First-principles data

Within MACE-MPA-0 (machine-learned potential), LiInSe2 (P3m1) is found to have a cell volume per atom of 27.2 Å³/atom. ordered Ta0.4Nb0.6P (C2/m) was studied in r²SCAN, where its mean distance between the P site and its first-shell neighbors equals 2.651 angstrom.